Within DFT-PBEsol, TaRu2Sb (space group P4/mmm) is found to have a ρ × λ (directional average) of 8.605 10⁻¹⁶ Ω m², a resistivity–mean free path product in the basal plane of 13.88 10⁻¹⁶ Ω m², a (ρλ)_c of 4.889 10⁻¹⁶ Ω m², a Poisson's ratio ν<sub>H</sub> in the Hill approximation of 0.382, an isotropic aggregate V<sub>P</sub> of 4.936 km/s and a transverse elastic wave velocity in the polycrystal of 2.156 km/s. Within DFT-HSE06, PdPt<sub>5</sub> (space group Cmmm, no. 65) is found to have a volume of 15.1 Å3/atom. GeSn (space group P-6m2, no. 187) (ε_[0001] = -1.5%, uniaxial) was studied in DFT (LDA), where its volume equals 26.9 Å3/atom. Within DFT-r2SCAN, Al<sub>5</sub>Cu<sub>4</sub>Rh (space group P4/m, no. 83) is found to have a phonon-limited basal-plane resistivity at room temperature of 9.771 μΩ·cm, a c-axis electron-phonon resistivity at room temperature of 8.964 μΩ·cm, an EPC constant λ of 0.307 and an electronic MFP λ<sub>e</sub> (T = 300 K) of 17.07 nm. Within CHGNet 0.3.0+D3(BJ) (machine-learned potential), O<sub>6</sub>SiSnZn<sub>2</sub> (space group R3, no. 146) ((11-20) in-plane biaxial strain of +2.4%) is found to have a ΔE vs. the undeformed cell of 9.010 meV/atom and an average in-plane stress (tensile positive) of 5.859 GPa. In<sub>2</sub>TaTi<sub>3</sub> (space group P4/mmm, no. 123) (under 5 GPa pressure) was studied in DFT-PBEsol, where its wavenumber of the lowest-lying optical phonon at the Brillouin zone centre (negative if imaginary) equals 101.9 cm-1. Al<sub>4</sub>Bi<sub>3</sub>Ga<sub>2</sub>P<sub>3</sub> (space group P-4m2, no. 115) was studied in DFT (LDA), where its volume equals 24.8 Å3/atom. KNO<sub>2</sub> (space group C2, no. 5) was studied in GAM, where its heat of formation equals -0.88 eV per atom. In the lab, KNO2 (orthorhombic) shows a formation enthalpy of -369.82 kJ/mol (298.15 K). Within DFT-HSE06, SrAgO2 (space group P4/mmm) (+1.6% uniaxial strain along [001], other dimensions held) is found to have a computed band-gap energy of 0.00 eV. Within HSE12, ClOV (space group Pmmn, no. 59) is found to have a net spin moment of 0.67 Bohr magnetons per atom. RuSn<sub>3</sub>Sr (space group I4mm, no. 107) was studied in PET-OMat-S (machine-learned potential), where its heat of formation equals -0.35 eV per atom. GeKMg<sub>3</sub>P<sub>4</sub>Rb (space group P2, no. 3) (ε_[001] = -2.4%, uniaxial) was studied in DFT-PBEsol, where its volume equals 24.2 Å3/atom.